- GaAlO₃ (R3c), under uniaxial strain of +1% in the [0001] direction: DFT (LDA) directionally averaged hole effective mass (harmonic mean) 1.427 m0, strain-induced change in total energy 0.899 meV atom⁻¹, tension-positive uniaxial stress 3.553 GPa